DFT results

HISS gives a Sb_2O≡Ga• centre near the interface of Al₂O₃ on Ga-terminated GaSb(001) (0.2 Å into the GaSb from interface 1, the upper cation-terminated (001) face of GaSb against Al2O3, total charge 0, reaction: Ga• + H2 → Ga-H + H) (remark: one path at one site in one model; the released atom ends up bonded, not free; not checked against measurements) a formation energy of the initial state from the neutral dangling bond and gas-phase H₂ of 0.24 eV, an apparent activation energy relative to the separated neutral dangling bond and gas-phase H₂ of 1.74 eV and an E(separated products) − E(separated reactants) of 1.49 eV.
DFT (r2SCAN) gives the •C≡Si3 defect near the SiO₂/4H-SiC(11̄00) interface (0.2 Å into the 4H-SiC from interface 1, total charge 0, reaction: C• + H2 → C-H + H) (remark: one path at one site in one model; the same calculation in HSE06 missed its lab check) a formation energy of the initial state from the neutral dangling bond and gas-phase H₂ of -0.02 eV, an apparent activation energy relative to the separated neutral dangling bond and gas-phase H₂ of 0.49 eV, a final-state energy, E_FS, with the bare neutral dangling bond and H₂ in the gas phase as the energy zero of 0.10 eV and an E(separated products) − E(separated reactants) of 0.18 eV.
hybrid DFT (HSE06) gives a near-interface Si dangling bond backed by three N, Si₃N₄ on GaN(11̄00) (5.0 Å into the amorphous Si3N4 from interface 2, total charge 0, reaction: Si• + H2 → Si-H + H) (remark: one path at one site in one model; the bonds that change differ from those named; the released atom ends up bonded, not free; an end point may not be fully relaxed; not checked against measurements) a formation energy of the initial state from the neutral dangling bond and gas-phase H₂ of 0.68 eV, an apparent activation energy relative to the separated neutral dangling bond and gas-phase H₂ of 1.12 eV and an E(separated products) − E(separated reactants) of 0.78 eV.
RPBE gives a Si dangling bond (backed by two Si and one O) near the interface of SiO2 on Si(001) under 1.5% biaxial tension (0.7 Å into the Si from interface 2, total charge 0, reaction: Si• + H2 → Si-H + H) (remark: one path at one site in one model; the released atom ends up bonded, not free; the same calculation in HSE06 missed its lab check) a formation energy of the initial state from the neutral dangling bond and gas-phase H₂ of 0.82 eV, an apparent activation energy relative to the separated neutral dangling bond and gas-phase H₂ of 1.23 eV, a final-state energy, E_FS, with the bare neutral dangling bond and H₂ in the gas phase as the energy zero of 0.76 eV and an E(separated products) − E(separated reactants) of 1.41 eV.